Calculated properties

We ran LAK on r²SCAN geometries on an O atom (bonded to 1 In, 1 Ga and 1 Zn; 3.29 Å from the defect) at an O vacancy (charge +2; the missing O was bonded to 2 In and 1 Zn; nearest metals Zn at 2.0 Å, In at 2.0 Å, In at 2.6 Å, Ga at 3.1 Å and Ga at 3.2 Å) in amorphous phase of InGaZnO4 (270 K/ps quench) (remark: such values missed their lab check; a learned potential made the glass) and found that its ¹⁷O quadrupole coupling constant (C_Q) is 4.39 MHz.